Simulation summary

Within BEEF-vdW, on RPBE's structures, a (010)-oriented Sc5GeSe5 surface (#12) is found to have a ΔE_ads of O* (DFT, BEEF-vdW) of -0.70 eV.

a (011)-oriented YCu2 surface (#74) was studied in BEEF-vdW, on RPBE's structures, where its ΔE_ads of O* (DFT, BEEF-vdW) equals -2.41 eV.

The (110) surface of Co2AlSi (Fm-3m) was studied in BEEF-vdW, on RPBE's structures, where its ΔE_ads of O* (DFT, BEEF-vdW) equals -0.27 eV.

Within BEEF-vdW, on RPBE's structures, a (21-31)-oriented WC-type ZrTe surface is found to have a ΔE_ads of O* (DFT, BEEF-vdW) of -2.88 eV.

Within BEEF-vdW, on RPBE's structures, the (100) surface of FeCo5Ga2 (P4/mmm) (slab: large) is found to have a ΔE_ads of O* (DFT, BEEF-vdW) of -0.36 eV.

Within BEEF-vdW, on RPBE's structures, a (105)-oriented ThSi2-type YSi2 surface is found to have a ΔE_ads of O* (DFT, BEEF-vdW) of -1.18 eV.

a (001)-oriented Pt2Ge surface (#139) was studied in BEEF-vdW, on RPBE's structures, where its ΔE_ads of O* (DFT, BEEF-vdW) equals 1.45 eV, its CO adsorption energy (BEEF-vdW) equals -0.99 eV and its ΔE_O* − ΔE_CO* (BEEF-vdW) equals 2.44 eV.

Within BEEF-vdW, on RPBE's structures, the (001) surface of LaMn2Si2 (I4/mmm) is found to have a ΔE_ads of O* (DFT, BEEF-vdW) of -2.02 eV, a ΔE_ads of N* (DFT, BEEF-vdW) of -1.53 eV and an E_ads(N) − E_ads(O) (BEEF-vdW) of 0.49 eV.

Within BEEF-vdW, on RPBE's structures, the (0001) surface of Y8CN3 (R-3m) is found to have a ΔE_ads of O* (DFT, BEEF-vdW) of -3.57 eV.

Within BEEF-vdW, on RPBE's structures, a (100)-oriented Hf5OsSb2 surface (#140) (slab: large) is found to have a ΔE_ads of O* (DFT, BEEF-vdW) of -3.14 eV.

a (11-21)-oriented Hf3Ru3SnAs2 surface (#189) was studied in BEEF-vdW, on RPBE's structures, where its ΔE_ads of O* (DFT, BEEF-vdW) equals -2.15 eV.

a (001)-oriented Hf2Sb2H surface (#115) (slab: large) was studied in BEEF-vdW, on RPBE's structures, where its ΔE_ads of O* (DFT, BEEF-vdW) equals 0.65 eV.

a (131)-oriented TaGa2 surface (#63) was studied in BEEF-vdW, on RPBE's structures, where its ΔE_ads of O* (DFT, BEEF-vdW) equals -1.41 eV.

a (310)-oriented Hf4ZrN5 surface (#87) was studied in BEEF-vdW, on RPBE's structures, where its ΔE_ads of O* (DFT, BEEF-vdW) equals -1.49 eV.

Within BEEF-vdW, on RPBE's structures, a (0001)-oriented NiTe surface (#166) is found to have a ΔE_ads of O* (DFT, BEEF-vdW) of 2.42 eV, an OOH adsorption energy (BEEF-vdW) of 4.00 eV and a ΔE_O* − ΔE_OOH* (BEEF-vdW) of -1.58 eV.

The (0001) surface of Ta2N (P-31m) (slab: large) was studied in BEEF-vdW, on RPBE's structures, where its ΔE_ads of O* (DFT, BEEF-vdW) equals -3.14 eV.